- H-covered Si(001)-(2×1) with unrebonded SB step edges, apart from the reacting sites, reaction NH3(g) → NH2* + H* (dissociative adsorption) at two neighbouring atoms of a step's edge (bare Si and bare Si), 4.73 nm² slab cell: transition-state theory on HSE06-D3(BJ)//r²SCAN+rVV10 (remark: r2SCAN+rVV10 missed its lab check on barriers; a spin crossing wasn't calculated) log10 of the rate constant in s⁻¹ from the adsorbed state at 400 °C 9.7, log10 of the rate constant in s⁻¹ from the adsorbed state at 600 °C 10.4, log10 of the rate constant in s⁻¹ from the adsorbed state at 800 °C 10.9, log10 of the rate constant in s⁻¹ from the adsorbed state at 1000 °C 11.2